Computed values

crystal, symmetry, method, result
orthorhombic BaGe₂O₅, No. 64, HSE, volume per atom 12 Å3/atom
In7SiCAs7S32, P1, r²SCAN+rVV10, mass per unit volume 3.38 g/cm³; cohesive energy of the solid 3.41 eV atom⁻¹
CuIn₅S₈ thiospinel, -, r²SCAN+rVV10, shear modulus μ 29 GPa; elastic modulus (E) 77 GPa
rhombohedral Sr₂CeZrO₆, No. 146, r²SCAN, formation energy per atom -3.5 eV atom⁻¹